DFT results

pseudomorphic Fe on Au(110) by rev-vdW-DF2 (remark: the same calculation in r2SCAN+rVV10 missed its lab check on wetting; a form with a torn or sheared substrate is lower) => energy per atom to add ML 1, referenced to strain-free bulk metal (negative if wetting) 1.00 eV, change in surface energy on adding the first monolayer, relative to the bulk metal 1.32 J m⁻², mean adatom binding energy in the first ML, gas-phase atom reference (positive = bound) 4.03 eV
pseudomorphically strained Hf thin film on an adsorbate-free TiC(100) substrate by r2SCAN+rVV10 (remark: this method missed its lab check on wetting) => energy per atom to add ML 1, referenced to strain-free bulk metal (negative if wetting) 0.12 eV, film growth energy per atom for monolayer 2, referenced to the relaxed bulk metal -0.28 eV, film growth energy per atom for monolayer 3, referenced to the relaxed bulk metal 0.18 eV, change in surface energy on adding the first monolayer, relative to the bulk metal 0.21 J m⁻², mean adatom binding energy in the first ML, gas-phase atom reference (positive = bound) 6.56 eV